Formula	Symmetry	Functional	net spin moment [Bohr magnetons per atom]
Ta$_{3}$O$_{4}$	P$\bar{3}$1m	r2SCAN	0.00
CrOF	P41212	r²SCAN+rVV10	0.00